HfSiC₂ (space group No. 160), Y(Hf), biaxially strained by +2.25% in the ordered crystal's own (0001) plane, 1 out of 7 | DFT-LDA | maximum local spin moment: 0.189 Bohr magnetons
Hf₃TaNb₂N₆ (space group No. 156) | r2SCAN meta-GGA | density of states N(E) averaged over approximately EF ± 0.4 eV: 0.278 states/eV per atom
BiTaTe4 (space group Pmn21), (100) surface, 5.8 Å film | GGA-PBE | ionization potential (IP): 4.7 eV
GeSiC2 (space group P-4m2), In substituting for Ge, 1 in 8 | HSE06 hybrid DFT | computed width of the largest electronic gap close to EF: 2.050 eV | computed highest occupied to lowest unoccupied eigenvalue gap: 0.000 eV